Calculated properties

At the r2SCAN+rVV10 level, polar orthorhombic (Pca21) ZrO2 with Zn on 6.25% of the cation sites and Mo on 6.25% of the cation sites (stress-free, one quasi-random Zr28Zn2Mo2O64 cell, uniform polarization reversal through the tetragonal structure) (remark: not checked against measurements; the tetragonal structure is distorted) shows an energy of the reversed state relative to the start, with the dopants left in place of -2.1 meV per formula unit and a spontaneous polarization (half the charge switched along c) of 52.2 μC/cm².